When Cr5 Rh6 V1 (Immm, No. 71) is calculated with DFT-r2SCAN, the net magnetization is 0.00 Bohr magnetons per atom.
We ran DFT-r2SCAN on Fe13 Ge3 (Amm2, No. 38) and found that its net magnetization is 2.11 Bohr magnetons per atom.
We ran r²SCAN+U on Cr3 Ge1 Li3 O8 (R$\bar{3}$m, No. 166) and found that its net magnetization is 0.00 Bohr magnetons per atom.
When Sc2TiTe4 (C2/m) is calculated with r²SCAN+rVV10, the net magnetization is 0.00 Bohr magnetons per atom.
We ran r²SCAN+U on MnScPaO6 (P312) and found that its net magnetization is 0.00 Bohr magnetons per atom.
When Co4 Pd1 Pt5 (P4/mmm, No. 123) is calculated with DFT-r2SCAN, the net magnetization is 1.04 Bohr magnetons per atom.
When CuSbF7 (Imma) is calculated with r²SCAN+U, the net magnetization is 0.00 Bohr magnetons per atom.
We ran r²SCAN+U on Ba1 Cu1 K2 N6 O12 (Fmmm, No. 69) and found that its net magnetization is 0.05 Bohr magnetons per atom.
When Ce1 O5 Pu1 (C2/c, No. 15) is calculated with r²SCAN+U, the net magnetization is 0.29 Bohr magnetons per atom.
We ran r²SCAN+rVV10 on Br3 Gd1 I3 Na3 (R3, No. 146) and found that its net magnetization is 0.70 Bohr magnetons per atom.
When Cs1 F6 Fe1 V1 (Imma, No. 74) is calculated with r²SCAN+U, the net magnetization is 0.00 Bohr magnetons per atom.
When Mg1 Mn1 Rh2 (P4/mmm, No. 123) is calculated with DFT-r2SCAN, the net magnetization is 0.00 Bohr magnetons per atom.
We ran DFT-r2SCAN on Nb14 Ta1 V1 (P4/mmm, No. 123) and found that its net magnetization is 0.00 Bohr magnetons per atom.
We ran DFT-r2SCAN on Pd1 Ti2 V1 (P4$_{2}$/mmc, No. 131) and found that its net magnetization is 0.00 Bohr magnetons per atom.
We ran r²SCAN+U+rVV10 on CrBr2 (C2/m) and found that its net magnetization is 0.00 Bohr magnetons per atom.
When Cd1 Cu2 O3 (Pmmn, No. 59) is calculated with DFT-r2SCAN, the net magnetization is 0.00 Bohr magnetons per atom.
We ran DFT-r2SCAN on Be1 La3 S7 Ti1 (P6$_{3}$, No. 173) and found that its net magnetization is 0.00 Bohr magnetons per atom.
We ran r²SCAN+rVV10 on Ge1 Ni5 Te2 (I4/mmm, No. 139) and found that its net magnetization is 0.00 Bohr magnetons per atom.
We ran DFT-r2SCAN on C1 Ce2 Ge2 Tc2 (C2/m, No. 12) and found that its net magnetization is 0.00 Bohr magnetons per atom.
We ran DFT-r2SCAN on Co1 Fe1 Ir2 Mg2 Ta2 (P$\bar{4}$m2, No. 115) and found that its net magnetization is 0.01 Bohr magnetons per atom.
We ran DFT-r2SCAN on Al6 Co1 Ir5 (Cmmm, No. 65) and found that its net magnetization is 0.06 Bohr magnetons per atom.
We ran DFT-r2SCAN on In1 Mg1 Sc1 Y1 (F$\bar{4}$3m, No. 216) and found that its net magnetization is 0.00 Bohr magnetons per atom.
When RbCeTiSe4 (P21/m) is calculated with r²SCAN+rVV10, the net magnetization is 0.14 Bohr magnetons per atom.
We ran r²SCAN+U+rVV10 on Cl3 Fr1 Ti1 (C2/m, No. 12) and found that its net magnetization is 0.00 Bohr magnetons per atom.
We ran DFT-r2SCAN on Co3 Fe1 Ti4 (P4/mmm, No. 123) and found that its net magnetization is 0.34 Bohr magnetons per atom.
We ran r²SCAN+U+rVV10 on Br1 Cl1 H2 Mn2 O2 (P3m1, No. 156) and found that its net magnetization is 0.00 Bohr magnetons per atom.
We ran r²SCAN+U on Mn3 O8 Pa2 (C2/m, No. 12) and found that its net magnetization is 0.00 Bohr magnetons per atom.
We ran r²SCAN+U on Cu1 Na2 O12 P4 (C2/c, No. 15) and found that its net magnetization is 0.05 Bohr magnetons per atom.
We ran r²SCAN+rVV10 on F4 O1 Re1 (C2/c, No. 15) and found that its net magnetization is 0.00 Bohr magnetons per atom.
We ran r²SCAN+U on Ca1 Mn1 O2 (Pmmn, No. 59) and found that its net magnetization is 0.00 Bohr magnetons per atom.
We ran DFT-r2SCAN on Zr2TiGa2 (P4/mbm) and found that its net magnetization is 0.00 Bohr magnetons per atom.
We ran DFT-r2SCAN on Hf2MnCo6 (Fmmm) and found that its net magnetization is 1.24 Bohr magnetons per atom.